First-principles data

formula; system; functional; remark; vertical photoionization energy (electron release from charge -2) [eV]
baddeleyite-type hafnium oxide; Ta at the Hf position complexed with Sn at the Hf position, spin magnetic moments of 0 and 1 μB in charge states -1 and -2, respectively, metastable in charge state -1; DFT (r2SCAN); such energies were too low in their lab check; 1.13